Heusler Ni2ZrGa was studied in r2SCAN, where its net magnetic moment μ equals 0.00 Bohr magnetons per atom. Na3W2O7 (space group P42/mnm) was studied in r²SCAN+rVV10, where its reflectance difference between polarizations at 633 nm equals 14 points. triclinic CuWO4 (space group P-1, triclinic) was studied in r²SCAN+U, where its computed minimum vertical gap between the valence and conduction bands equals 2.24 eV. Within a thermal average over PBEsol's bands (fitted to HSE06's), monoclinic Rb2Tl2PbO6 (space group C2/m, monoclinic) is found to have an electron conductivity effective mass (HSE06) of 0.360 m₀.